{"compound": "scandium bismuth sulfide (ScBiS3)", "space_group": "R3c, #161", "system": "-2% biaxial strain parallel to (0001)", "method": "SCAN+rVV10", "hole mass (harmonic mean over directions) [m_e]": 0.972}
{"compound": "indium gallium scandium nitride (InGa2Sc3N6)", "space_group": "Amm2, #38", "method": "PBEsol", "hole mass (harmonic mean over directions) [m_e]": 0.166}
{"compound": "C14H12Cl6Si2", "space_group": "P-1, #2", "method": "LDA", "remark": "doubtful", "hole mass (harmonic mean over directions) [m_e]": 5.121}
{"compound": "RbKCuP", "space_group": "P21/m", "method": "r2SCAN", "remark": "doubtful", "hole mass (harmonic mean over directions) [m_e]": 2.297}